Simulation summary

Within DFT (r2SCAN), oxygen vacancy with incorporated hydrogen near the interface between amorphous La2O3 and the amorphous SiO2 beneath it (at a depth of 6.1 Å in amorphous La2O3 from interface 1) (remark: one site in one model; a nearby site is lower; a lower state of another sort isn't counted; a lower structure may be missing; the passivant doesn't stay bonded at the defect; binding against interstitial H probably comes from the glass's unlike sites, not an attraction; its depth differs with its charge; includes a wider rearrangement of the stack; not checked against measurements) is found to have a binding energy (positive if bound) relative to interstitial H 5.5 Å into the amorphous La2O3 (Fermi level at mid-gap of amorphous La2O3) of 0.24 eV.